Calculations on the Mg_Hf-Ti_Hf complex in monoclinic HfO2 in P21/c (charge -1, spin 1/2, about C1 symmetry, nucleus: O with 3 Hf at 2.05 to 2.19 Å, 2.61 Å from the atom with the most spin) with PBEsol on HSE06 geometries (remark: this charge is never the stable one; the sign means little, as η is near 1) yield a ¹⁷O quadrupole coupling constant of 1.46 MHz.